Formula & Space group & Theory & Result \\
\hline
Mn1 Rb2 S2 & Ibam & r2SCAN+rVV10 & band-gap shift per unit pressure 132 meV/GPa; calculated dE_g/d ln V -3.71 eV; calculated dE_g^dir/d ln V -3.54 eV; d ln μ/d ln V of the magnetic moment μ 0.14; bulk modulus B 28.1 GPa \\
K1 Se5 Sr2 U1 & Immm & r2SCAN+rVV10 & ΔH$_f$ -1.76 eV atom⁻¹ \\
RhPdPt6 & P4/mmm & r2SCAN meta-GGA & magnetic moment per atom 0.49 μ_B/atom \\
Br8 In3 Na1 Tl4 & R$\bar{3}$m & r2SCAN+rVV10 & average atomic basin volume of sodium from Bader analysis 10.7 Å³; average atomic basin volume of thallium from Bader analysis 32.9 Å³; average atomic basin volume of indium from Bader analysis 30.8 Å³; average atomic basin volume of bromine from Bader analysis 39.7 Å³ \\
Au2 La8 Ni1 & C2/m & r2SCAN meta-GGA & distance between the nearest lanthanum and gold atoms 3.03 Å; distance between the nearest lanthanum and nickel atoms 3.03 Å \\
Co1 F6 Fr2 Na1 & C2/m & HSE06 hybrid DFT & maximum absolute local magnetic moment on Co (atomic-sphere integration) 3.23 Bohr magnetons; maximum absolute local magnetic moment on F (atomic-sphere integration) 0.11 Bohr magnetons \\
Sr2CeIrO6 & P21/c & r2SCAN meta-GGA & Im ε$_{inter}$ at ħω = 3 eV 2.5; Im ε$_{inter}$ at ħω = 5 eV 2.6 \\
Ta12Sn3As & Pmmm & r2SCAN meta-GGA & real part of the dielectric function at 633 nm 4.8; imaginary part of the dielectric constant at a wavelength of 633 nm 28 \\